First-principles data

At the r2SCAN+rVV10 level, a neutral Sn self-interstitial in monoclinic MgZnSn₃O₈ (space group Cm, No. 8) (26-atom cell, from the pure elements) (remark: doubtful: it includes the strain energy of another functional's geometry) shows an E_f of 3.75 eV.
At the HSE06 level, a neutral Se self-interstitial in trigonal Cd₅ZnSe₆ (space group P3m1, No. 156) (36-atom cell, from the pure elements) (remark: doubtful: it includes the strain energy of another functional's geometry) shows an E_f of 1.09 eV.
According to PBEsol, neutral As on the P site in hexagonal Ba₃Sr₃As₄P₂ (space group P6̄2m, No. 189) (36-atom cell, from the pure elements) has an E_f of -0.02 eV.
At the PBEsol level, neutral In on the Ga site in tetragonal Sc₅In₄Ga (space group P4/mmm, No. 123) (40-atom cell, from the pure elements) shows an E_f of 0.42 eV.
At the WC level, the neutral C vacancy (next to 4 Mo, 1 Ta and 1 W) in monoclinic TaW₂Mo₃C₃ (space group Cm, No. 8) (27-atom cell, from the pure elements) (remark: doubtful: it includes the strain energy of another functional's geometry) shows an E_f of 1.12 eV.
At the PBEsol level, neutral Ti on the Si site (next to 4 Si, 2 Ta and 2 Ti) in orthorhombic ZrTiTa₂Si₈ (space group Amm2, No. 38) (36-atom cell, from the pure elements) (remark: doubtful: it relaxed to a cell whose proportions differ from the given one's by over 8%) shows an E_f of 0.41 eV.
At the r²SCAN level, a neutral interstitial N atom in cubic Y₄PdGa₁₂ (space group Im3̄m, No. 229) (34-atom cell, from the pure elements) (remark: doubtful) shows an E_f of 0.64 eV.
According to r2SCAN+D3(BJ), a neutral La vacancy (next to 3 S and 3 Te) in La8GeTe4S3 (space group R-3m) (32-atom cell, from the pure elements) has an E_f of 2.47 eV.
According to MACE-MPA-0 (machine-learned potential), a neutral Te self-interstitial in trigonal HfZrTa₂Te₈ (space group P3̄m1, No. 164) (36-atom cell, from the pure elements) (remark: doubtful: it includes the strain energy of another functional's geometry) has an E_f of 1.10 eV.
At the optB88-vdW level, the neutral As vacancy in cubic Mg₄As₃ (space group I4̄3d, No. 220) (56-atom cell, Mg-rich) (remark: doubtful: it includes the strain energy of another functional's geometry) shows an E_f of -1.32 eV.
According to r2SCAN+D3(BJ), a neutral Ti-on-Pd antisite in Ti2Pt3Pd3 (space group P63/mmc) (48-atom cell, from the pure elements) has an E_f of 0.26 eV.
At the r2SCAN+SOC level, the neutral Pt vacancy (site 2 of 3) in tetragonal La₂Pt₄InSi₃ (space group P4̄m2, No. 115) (30-atom cell, from the pure elements) (remark: doubtful: it includes the strain energy of another functional's geometry) shows an E_f of 1.71 eV.
At the PBEsol level, the neutral Pd vacancy in tetragonal Co₃Pd (space group P4/mmm, No. 123) (32-atom cell, Co-rich) shows an E_f of 1.83 eV.
According to r²SCAN, neutral Cu on the Ru site (site 2 of 2) in tetragonal Ru₂IrCuAl₄ (space group P4/mmm, No. 123) (32-atom cell, from the pure elements) has an E_f of 1.53 eV.
According to optB88-vdW, a neutral interstitial C atom in tetragonal Sc₃Ru₂Au (space group P4/mmm, No. 123) (24-atom cell, from the pure elements) (remark: doubtful: it includes the strain energy of another functional's geometry) has an E_f of 0.93 eV.
At the r2SCAN+SOC level, a neutral In-on-Sb antisite (4-fold site) in Ca2Pd4InSb3 (space group P-4m2) (30-atom cell, from the pure elements) (remark: doubtful: it includes the strain energy of another functional's geometry) shows an E_f of -0.06 eV.